Calculated properties

According to HSE06, Cr on Zn's site in wurtzite ZnO (space group P63mc) (charge +2, spin 1, about C3v symmetry, nucleus: Zn with 4 O at 1.93 to 2.13 Å, 3.27 Å from the atom with the most spin, mean of 3 alike) (remark: the isotropic part lacks core polarization) has a ⁶⁷Zn HFC tensor eigenvalue of least magnitude of 1.64 MHz, a middle ⁶⁷Zn A-tensor principal value (ordered by magnitude) of 1.66 MHz and a principal component of A(⁶⁷Zn) with the largest absolute value of 2.42 MHz.